crystal	symmetry	system	method	result
3R-molybdenum(IV) selenide	-	2D sheet, 3 monolayers	DFT (LDA)	cleavage energy 0.21 J/m²
iron tribromide	R-3	2D sheet, layer number N = 1	rev-vdW-DF2	ionization energy 6.56 eV